DFT results

We ran HSEsol on Sc<sub>3</sub>Te<sub>2</sub>S<sub>2</sub> (P-1) and found that its DOS near E<sub>F</sub> (about ±0.4 eV) is 0.255 states/eV per atom.
When a film, in (11-20) orientation, of HgCd<sub>2</sub>MgTe<sub>4</sub> (≈9 Å thick, Te → S substitution at the outermost Te sites) is calculated with r2SCAN, the ionization potential (IP) is 5.68 eV.
We ran MACE-MPA-0 (machine-learned potential) on UZrS<sub>2</sub>Se<sub>2</sub> (Pmn2<sub>1</sub>) and found that its bulk elastic modulus is 98 GPa.
When SnBi<sub>4</sub>SiO<sub>10</sub> (Cm) is calculated with PBEsol, the hole effective mass m<sub>h</sub>* harmonically averaged over directions is 1.433 m0.
We ran r2SCAN on a (110) slab of MgCa<sub>2</sub>Ba (P4mm) (thickness t = 8.7 Å) and found that its γ<sub>surf</sub> is 0.46 J/m2.
When Hg<sub>Zn</sub> in ZnPt<sub>6</sub>Sc (P4/mmm) (1 out of 4) is calculated with PBEsol, the DOS near E<sub>F</sub> (about ±0.4 eV) is 0.690 states/eV per atom.
When Co<sub>12</sub>TiTa<sub>3</sub> (Immm) is calculated with PBEsol, the volume is 11.7 Å³/atom.
We ran HSE06 on Ge<sub>Zn</sub><sup>0</sup> in ZnAu<sub>4</sub>Ge (Fddd) (supercell size: 36 atoms, reference: pure elements) (remark: doubtful: it includes the strain energy of another functional's geometry) and found that its defect formation enthalpy ΔH<sub>f</sub> is 0.65 eV.
We ran Hartree-Fock on Ge<sub>As</sub> in MgNaAsO<sub>4</sub> (I-4) (1 out of 5) (remark: doubtful: the run may have ended in a false, metastable or unconverged electronic or spin state) and found that its maximum spin magnetic moment on a single atom is 0.307 μ_B.
We ran PBEsol on a film, in (10-10) orientation, of Cu<sub>4</sub>Mn<sub>3</sub>Ge<sub>2</sub> (thickness: approx. 12 Å, indexing: ordered cell, substitution: Au for outermost Cu) and found that its total magnetic moment per atom is 1.06 Bohr magnetons per atom.
When Ti<sub>V</sub> (site 2 of 3) in V<sub>2</sub>Se<sub>3</sub> (Cm) (1 out of 12) is calculated with HSE06, the calculated largest E<sub>g</sub> near the Fermi energy is 0.763 eV, the calculated E<sub>LUMO</sub> − E<sub>HOMO</sub> is 0.763 eV, the total spin magnetic moment of the cell is 23 μ_B and the maximum spin magnetic moment on a single atom is 2.550 μ_B.
When In3AsSb2 (P1) is calculated with r2SCAN, the DOS near E<sub>F</sub> (about ±0.4 eV) is 0.387 states/eV per atom.
We ran optB88-vdW on Cu<sub>5</sub>Ti (F-43m) and found that its volume is 12.9 Å³/atom.
When Sn<sub>Ge</sub> in GaV<sub>4</sub>Ge (P4/mmm) (1 out of 4) is calculated with PBEsol, the DOS near E<sub>F</sub> (about ±0.4 eV) is 0.773 states/eV per atom.
When a (001) slab of AgV<sub>4</sub>Te<sub>8</sub> (F-43m) (thickness t = 5.4 Å) is calculated with LDA, the total magnetic moment per atom is 0.45 Bohr magnetons per atom.
We ran HSE06 on a (10-10) slab of Sn<sub>6</sub>CuAu<sub>2</sub>Ni<sub>3</sub> (P-3m1) (thickness t = 3.5 Å) and found that its DOS near E<sub>F</sub> (about ±0.2 eV) is 0.464 states/eV per atom.
We ran r²SCAN+D3(BJ) on a 2D form of Sb<sub>2</sub>S<sub>3</sub> (antimony trisulfide) (P2<sub>1</sub>/m) (thickness 1 layer) and found that its hole effective mass m<sub>h</sub>* harmonically averaged over directions is 0.166 m0.
We ran MACE-MPA-0 (machine-learned potential) on V<sub>N</sub><sup>0</sup> in Zr<sub>3</sub>NO (R-3) (supercell size: 30 atoms, reference: pure elements) and found that its defect formation enthalpy ΔH<sub>f</sub> is 3.35 eV.
We ran r2SCAN on Pd<sub>5</sub>VAs (P4/mmm) and found that its cell length a is 3.949 angstrom and its length of lattice vector c is 6.958 angstrom.
We ran PBEsol on V<sub>C</sub><sup>0</sup> (site 1 of 3) in Nb<sub>4</sub>TaC<sub>5</sub> (R-3m) (cell size N<sub>atoms</sub> = 40) and found that its DOS near E<sub>F</sub> (about ±0.4 eV) is 0.372 states/eV per atom.
When a (11-20) slab of SnLiRbF<sub>6</sub> (P312) (thickness t = 8.1 Å) is calculated with PBEsol, the conduction band minimum below the vacuum level is 4.49 eV.
When a neutral Pt-on-Ge antisite (7-fold site) in Y2PtAl6Ge4 (R-3m) (52-atom cell, from the pure elements) is calculated with HSE06 (remark: doubtful: it includes the strain energy of another functional's geometry), the defect formation enthalpy ΔH<sub>f</sub> is -1.21 eV.
When a (11-20) slab of PdRh<sub>2</sub>Ru (R-3m) (thickness t = 6.7 Å) is calculated with r2SCAN, the γ<sub>surf</sub> is 2.50 J/m2.
When Ir<sub>In</sub><sup>0</sup> in Sn<sub>2</sub>In<sub>3</sub>IrLa<sub>3</sub> (P31m) (supercell size: 27 atoms, reference: pure elements) is calculated with PET-OMat-S (machine-learned potential), the defect formation enthalpy ΔH<sub>f</sub> is 0.78 eV.
We ran HSE06 on Mo<sub>Nb</sub> (site 1 of 2) in Nb<sub>3</sub>Hf<sub>2</sub>C<sub>5</sub> (C2/m) (1 out of 9) and found that its DOS near E<sub>F</sub> (about ±0.4 eV) is 0.220 states/eV per atom.
When H<sub>O</sub> (1-fold site) in alpha-vanadium pentoxide (Pmmn) (10% H doping) is calculated with PBEsol+SOC, the total spin magnetic moment of the cell is 1 μ_B, the maximum spin magnetic moment on a single atom is 0.538 μ_B and the maximum magnitude of the site-projected orbital moment is 0.005 μ_B.
When CrCo<sub>2</sub>S<sub>4</sub> (P-42m) is calculated with LDA, the total magnetic moment per atom is 0.00 Bohr magnetons per atom.
When Cl<sub>O</sub> (next to 2 B) in okayamalite (Ca<sub>2</sub>B<sub>2</sub>SiO<sub>7</sub>) (1 out of 28) is calculated with MACE-MPA-0 (machine-learned potential), the substitution energy is 5.49 eV.
When Sn<sub>3</sub>Ni<sub>3</sub>Au (Cm) is calculated with PBEsol, the min. optical phonon freq. at Γ (imag. as negative) is 66.49 1/cm.
We ran HSEsol on Sb<sub>Bi</sub> in BiCuCa (P4/nmm) (1 out of 8) and found that its DOS near E<sub>F</sub> (about ±0.4 eV) is 0.073 states/eV per atom.
We ran HSE06 on the (100) surface of GaAl4As5 (I-4m2) (4.0 Å film) and found that its conduction band minimum below the vacuum level is 3.49 eV.
We ran vdW-DF3-opt1 on a (11-20) slab of In<sub>2</sub>AgNi<sub>2</sub> (P3m1) (thickness t = 8.6 Å) and found that its WF is 4.57 eV.